Calculated properties

We ran DFT (r2SCAN) on MgHg2BeTe4 (P-4m2) and found that its frequency of the lowest Γ-point optical mode (negative values denote imaginary frequencies) is 23.21 cm-1.
We ran MACE-MPA-0 (machine-learned potential) on tetragonal Ba₂SrLa₃Ca₆ (#107) and found that its E_f is 0.08 eV/atom.